First-principles data

## Sr4Te3Se5 (P1)
MACE-MPA-0 (machine-learned potential) results
Debye temperature from elastic constants: 155.4 K

## CuMoTi2 (#123)
DFT (PBEsol) results
Debye temperature from elastic constants: 348.4 K

## Ce4B3C5 (Pmm2)
SevenNet-0 (machine-learned potential) results
Debye temperature from elastic constants: 400.5 K

## Ga3Co2Ti (#63)
MACE-MPA-0 (machine-learned potential) results
Debye temperature from elastic constants: 248.5 K

## Ru7TiTa4 (#156)
PET-OMat-S (machine-learned potential) results
Debye temperature from elastic constants: 264.5 K

## Sn2Ni (#62)
DFT (PBEsol) results
Debye temperature from elastic constants: 222.6 K

## Zr2Rh2SbAs (P-4m2)
GAM results
Debye temperature from elastic constants: 327.1 K

## MgBaAsH (#129)
DFT (PBEsol) results
Debye temperature from elastic constants: 284.6 K